Pt3RhTe8 [C2/m] by r²SCAN+rVV10 -> 450 nm reflectance 62 %, 550 nm reflectance 61 %, 633 nm reflectance 59 %, 650 nm reflectance 59 %
Ca7In2Ga [#15] by DFT (r2SCAN) -> Ca 3d PDOS at EF (states/eV/Ca atom) 0.27, In 5s PDOS at EF (states/eV/In atom) 0.008, In 5p PDOS at EF (states/eV/In atom) 0.82, Ga 4s PDOS at EF (states/eV/Ga atom) 0.008, Ga 4p PDOS at EF (states/eV/Ga atom) 0.65